Calculated properties

compound & case & functional & energy of mixing from HfSnS2Se2 and HfSnTe2Se2 as such sheets [meV/atom] \\
\hline
Hf2Sn2TeS3Se4 & sheet & RPBE & -13.15 \\